DFT results

wurtzite AlN (space group P63mc) / LDA / elastic constant C33 373.3 GPa / elastic constant C44 114.7 GPa / Poisson's ratio (Hill average) 0.250 / Vickers hardness (empirical estimate) 18.62 GPa / longitudinal speed of sound in a polycrystal 10.53 km/s / transverse speed of sound in a polycrystal 6.082 km/s [expt.: C33 = 389 GPa, C44 = 118 GPa, Poisson's ratio = 0.25 (hexagonal, ceramic), Vickers hardness = 12 GPa (ceramic, hot-pressed), longitudinal speed of sound = 10400 m/s (single crystal, thickness extensional mode), transverse speed of sound = 6333 m/s, or 6.333 km/s (wurtzite)]
K₄ZnAs₂ (space group R3̄m) / revPBE / elastic constant C33 41.15 GPa / elastic constant C44 4.58 GPa / Poisson's ratio (Hill average) 0.304 / longitudinal speed of sound in a polycrystal 3.491 km/s / transverse speed of sound in a polycrystal 1.853 km/s / elastic Debye temperature 182.9 K
CaCd₂As₂ (space group P3̄m1), in the CaCd₂P₂ lattice / PBEsol / elastic constant C33 113.8 GPa / elastic constant C44 36.15 GPa / Poisson's ratio (Hill average) 0.297 / longitudinal speed of sound in a polycrystal 4.515 km/s / transverse speed of sound in a polycrystal 2.426 km/s / elastic Debye temperature 289.4 K
wurtzite BeSe (space group P6₃mc) / PBE / elastic constant C33 173.0 GPa / elastic constant C44 44.01 GPa